First-principles data

With r2SCAN ΔSCF on r2SCAN+rVV10 geometries, we obtain for a surface Si atom (bonded to H and 2 Si, and to Cl of the adsorbate; level with the adsorbate-free surface's top heavy atom) beside reacted GeCl4 (split into Cl3Ge (on Si) and Cl (on Si)) on Si(100)-(2×1) with the dangling bond of every dimer atom saturated by one H (adsorption density 0.85 nm⁻²) (remark: its lab check passed, but had no case like this; other products may be lower) a core-level Si 2p3/2 binding energy (from the vacuum level of the adsorbate-free surface, calibrated to one measured line) of 105.00 eV, a core-level Si 2p3/2 binding-energy shift (relative to the substrate's own line) of 1.15 eV, an initial-state part of the Si 2p3/2 shift (relative to the substrate's own line) of 0.67 eV and a final-state (screening) part of the Si 2p3/2 shift (relative to the substrate's own line) of 0.48 eV.